Calculated properties

According to DD-r²SCANH, high-pressure clinoenstatite (MgSiO3) (C2/c) has an excess of the least direct gap over the band gap by DD-r2SCANH of 0.14 eV.
At the DD-r²SCANH level, AlF3 (R3m) shows an excess of the least direct gap over the band gap by DD-r2SCANH of 0.00 eV.
At the DD-r²SCANH with spin-orbit coupling level, NaTlBr4 (P212121) shows an excess of the least direct gap over the band gap by DD-r2SCANH of 0.00 eV.
At the DD-r²SCANH with spin-orbit coupling level, rhombohedral Sr2Be3Sc2SiO10 (No. 160) shows an excess of the least direct gap over the band gap by DD-r2SCANH of 0.02 eV.
At the DD-r²SCANH with spin-orbit coupling level, cubic GeS2 (No. 227) shows an excess of the least direct gap over the band gap by DD-r2SCANH of 0.27 eV.
At the DD-r²SCANH with spin-orbit coupling level, orthorhombic NbVO5 (No. 62) shows an excess of the least direct gap over the band gap by DD-r2SCANH of 0.04 eV.
According to DD-r²SCANH, ScF3 (P6322) has an excess of the least direct gap over the band gap by DD-r2SCANH of 0.05 eV.
At the DD-r²SCANH with spin-orbit coupling level, rhombohedral CsBiSe2 (No. 166) shows an excess of the least direct gap over the band gap by DD-r2SCANH of 0.31 eV.